DFT results

formula & system & theory & remark & result \\
\hline
HfO2(-111) (monoclinic, hydroxylated, 2.3 terminal OH nm⁻² + 2.3 bridging OH nm⁻²) & O atom (bonded to Ru, and to Hf of the surface; one of 2 alike) of intact adsorbed RuO4, at a coverage of 0.76/nm² & r2SCAN ΔSCF on r2SCAN+rVV10 geometries & not checked against measurements & initial-state part of the O 1s shift (relative to O bonded to Ru in gaseous RuO4) -1.65 eV \\
α-cristobalite SiO2(101) surface with 4.9 single silanol groups per nm² & O atom (in C4H12NO3Si; bonded to H and O; accepting 2 H bonds from O, donating an H bond to O) of the adsorbed product of the step O-SiMe2(NMe2)* + O3 → O-SiMe2(NMeCH2-OOOH)* (earlier: SiMe2(NMe2)2 binds at O-H and loses NMe2 as HNMe2), at a coverage of 0.61/nm² & r2SCAN ΔSCF on r2SCAN+rVV10 geometries & its lab check passed, but had no case like this; the product may have lower forms & initial-state part of the O 1s shift (relative to the substrate's own line) 1.97 eV \\
clean α-Al2O3(0001) surface & O atom (bonded to C, and to Al of the surface) of intact adsorbed EtCOOH, at a coverage of 0.73/nm² & r2SCAN ΔSCF on r2SCAN+rVV10 geometries & at best metastable, as a reacted form is lower & initial-state part of the O 1s shift (relative to the substrate's own line) 3.27 eV \\
structural model 2 of SiO2 on (001)-oriented Si & O atom (bonded to 2 Si at 1.61 to 1.65 Å with an angle of 138°; 2.4 Å from the defect's centre; 0.3 Å into the amorphous SiO2 from the interface) at an O vacancy with added H (charge 0; spin moment 1 μB; 1.1 Å into the Si from the interface) in a stack & PBEsol ΔSCF on HSE06 geometries & atoms' shifts narrowly missed their lab check; one small model of the interface; the passivant doesn't stay bonded at the defect & initial-state part of the O 1s shift (relative to the mean line inside the amorphous SiO2 without the defect) 0.04 eV; final-state (screening) part of the O 1s shift (relative to the mean line inside the amorphous SiO2 without the defect) -0.97 eV \\
bare Si(100) slab with p(2×2) dimer buckling & O atom (in CHO2; bonded to C) of reacted HCOOH (split into CHO2 (on Si) and H (on Si)), at a coverage of 0.85/nm² & r2SCAN ΔSCF on r2SCAN+rVV10 geometries & not checked against measurements; other products may be lower & initial-state part of the O 1s shift (relative to O bonded to C in gaseous HCOOH) 0.42 eV \\
hydroxylated MgO(111) surface with 13.1 bridging OH groups per nm² & O atom (in ClMoO2; bonded to Mo; accepting an H bond from O; one of 2 alike) of the adsorbed product of the step O-H* + MoO2Cl2 → O-MoO2Cl* + HCl, at a coverage of 1.09/nm² & r2SCAN ΔSCF on r2SCAN+rVV10 geometries & its lab check passed, but had no case like this; the product may have lower forms & initial-state part of the O 1s shift (relative to the substrate's own line) 2.05 eV \\